First-principles data

| Crystal | System | Theory | Remark | low-frequency dielectric constant for E ⊥ c, clamped cell | low-frequency dielectric constant for E ∥ c, clamped cell |
|---|---|---|---|---|---|
| wurtzite Al0.67Sc0.33N with 2.08% B on the cation sublattice | zero stress, one Al31Sc16BN48 special quasirandom structure (SQS) | DFT-HSE06 | - | 9.34 | 13.60 |
| w-AlN with 6.25% O on the anion sublattice and 2.08% compensating vacancies on the cation sublattice | (0001)-oriented layer strained -1% along both in-plane axes, Al47N45O3 cell | DFT (LDA) | not checked against measurements | 7.72 | 9.37 |
| wurtzite ZnO:Hf with 4.17% cation-site substitution and 4.17% of cation sites vacant for charge compensation | zero stress, one Zn44Hf2O48 special quasirandom structure (SQS) | DFT-r2SCAN | not checked against measurements | 9.07 | 10.94 |
| wurtzite AlN with 8.33% Ti on the cation sublattice and 8.33% C on the anion sublattice | zero stress, one Al44Ti4C4N44 special quasirandom structure (SQS) | DFT-HSE06 | - | 8.55 | 10.83 |
| Sc-doped wurtzite GaN with Sc on 41.7% of cation sites, filling adjacent (0001) planes one after another | Ga28Sc20N48 supercell, cell shape and volume relaxed to zero stress | DFT-HSE06 | not checked against measurements | 10.76 | 11.74 |
| wurtzite AlN with 16.7% Gd on the cation sublattice | (0001) layer biaxially strained by 0%, one Al40Gd8N48 quasirandom cell, no configurational averaging | DFT-r2SCAN | not checked against measurements | 9.43 | 11.47 |
| wz-ZnO | film orientation (0001), biaxial strain ε = 0% | DFT-PBEsol | not checked against measurements | 10.02 | 10.87 |
| wurtzite GaN with Mg on 16.7% of the cation sites and Ta on 8.33% of the cation sites | stress-free, one quasi-random Ga36Mg8Ta4N48 cell | DFT (LDA) | not checked against measurements | 10.35 | 11.64 |
| wurtzite GaN with La on 33.3% of the cation sites | (0001) film at -1% biaxial strain, one quasi-random Ga32La16N48 cell | DFT-PBEsol | not checked against measurements | 18.72 | 20.67 |
| zinc- and titanium-codoped wurtzite GaN, with 16.7% and 16.7% of cation sites occupied, respectively | zero stress, one Ga32Zn8Ti8N48 special quasirandom structure (SQS) | DFT-PBEsol | not checked against measurements | 12.13 | 14.15 |
| wurtzite Zn0.67Mg0.33O:Zr with 4.17% cation-site substitution and 4.17% of cation sites vacant for charge compensation | zero stress, one Zn28Mg16Zr2O48 special quasirandom structure (SQS) | DFT-r2SCAN | not checked against measurements | 7.35 | 11.13 |
| wurtzite Ga0.75Sc0.25N with 16.7% La on the cation sublattice | zero stress, one Ga28Sc12La8N48 special quasirandom structure (SQS) | DFT-PBEsol | not checked against measurements | 14.58 | 18.08 |
| wurtzite Ga0.75Sc0.25N with 2.08% Lu on the cation sublattice | zero stress, one Ga35Sc12LuN48 special quasirandom structure (SQS) | DFT-PBEsol | not checked against measurements | 11.05 | 13.39 |
| wurtzite Al0.75Sc0.25N with Zr on 6.25% of the cation sites and compensating vacancies on 2.08% of the cation sites | (0001) film at +3% biaxial strain, one quasi-random Al32Sc12Zr3N48 cell | DFT-PBEsol | not checked against measurements; linear only in small fields | 10.67 | 20.56 |
| wurtzite AlN with Mg on 16.7% of the cation sites and Ti on 16.7% of the cation sites | (0001) film at -1% biaxial strain, one quasi-random Al32Mg8Ti8N48 cell | DFT (LDA) | not checked against measurements | 9.63 | 11.87 |
| wurtzite AlN with 4.17% La on the cation sublattice | zero stress, one Al46La2N48 special quasirandom structure (SQS) | DFT (LDA) | - | 8.99 | 10.77 |
| wurtzite ZnO with 25% Be on the cation sublattice | (0001) layer biaxially strained by -1%, one Zn36Be12O48 quasirandom cell, no configurational averaging | DFT-PBEsol | not checked against measurements | 9.00 | 10.30 |
| wurtzite ZnO with 33.3% Mg on the cation sublattice | (0001) layer biaxially strained by -2%, one Zn32Mg16O48 quasirandom cell, no configurational averaging | DFT (LDA) | not checked against measurements | 7.37 | 8.01 |
| wurtzite Al0.67Sc0.33N with La on 16.7% of the cation sites | (0001) film at -3% biaxial strain, one quasi-random Al24Sc16La8N48 cell | DFT (LDA) | not checked against measurements | 14.48 | 16.58 |
| wurtzite Al0.67Sc0.33N with Gd on 12.5% of the cation sites | stress-free, one quasi-random Al26Sc16Gd6N48 cell | DFT-HSE06 | - | 10.33 | 14.69 |
| lithium- and silicon-codoped wurtzite GaN, with 2.08% and 4.17% of cation sites occupied, respectively | zero stress, one Ga45Si2LiN48 special quasirandom structure (SQS) | DFT-PBEsol | not checked against measurements | 10.17 | 11.28 |
| magnesium- and titanium-codoped wurtzite AlN, with 12.5% and 12.5% of cation sites occupied, respectively | zero stress, one Al36Mg6Ti6N48 special quasirandom structure (SQS) | r²SCAN+rVV10 | - | 8.96 | 11.41 |
| wurtzite AlN with 33.3% Sc on the cation sublattice | (0001) layer biaxially strained by -3%, one Al32Sc16N48 quasirandom cell, no configurational averaging | r²SCAN+rVV10 | not checked against measurements | 9.19 | 11.16 |
| wurtzite AlN with Zn on 12.5% of the cation sites and Hf on 12.5% of the cation sites | stress-free, one quasi-random Al36Zn6Hf6N48 cell | r²SCAN+rVV10 | - | 9.02 | 12.98 |
| wurtzite AlN with 16.7% Y on the cation sublattice | (0001) layer biaxially strained by 0%, one Al40Y8N48 quasirandom cell, no configurational averaging | r²SCAN+rVV10 | not checked against measurements | 9.15 | 11.35 |
| magnesium- and zirconium-codoped wurtzite GaN, with 16.7% and 16.7% of cation sites occupied, respectively | (0001) layer biaxially strained by 0%, one Ga32Mg8Zr8N48 quasirandom cell, no configurational averaging | DFT-r2SCAN | not checked against measurements | 10.77 | 13.47 |
| La-doped wurtzite AlN with La on 16.7% of cation sites, filling adjacent (0001) planes one after another | Al40La8N48 supercell, cell shape and volume relaxed to zero stress | DFT-HSE06 | - | 11.71 | 12.32 |
| wurtzite AlN with Li on 12.5% of the cation sites and Hf on 25% of the cation sites | stress-free, one quasi-random Al30Hf12Li6N48 cell | DFT-r2SCAN | - | 9.30 | 17.03 |
| Ca-substituted wurtzite Al0.75Sc0.25N, 18.8% on cation sites, with 6.25% of N sites vacant to compensate | zero stress, one Al27Sc12Ca9N45 special quasirandom structure (SQS) | DFT-HSE06 | - | 11.31 | 18.33 |
| wurtzite AlN with In on 16.7% of the cation sites | stress-free, one quasi-random Al40In8N48 cell | DFT-r2SCAN | - | 8.43 | 9.82 |
| wurtzite GaN with B on 4.17% of the cation sites | (0001) film at +2% biaxial strain, one quasi-random Ga46B2N48 cell | DFT (LDA) | not checked against measurements | 10.48 | 11.00 |
| wurtzite ZnO with 8.33% Ca on the cation sublattice | (0001) layer biaxially strained by +3%, one Zn44Ca4O48 quasirandom cell, no configurational averaging | r²SCAN+rVV10 | not checked against measurements | 9.17 | 10.84 |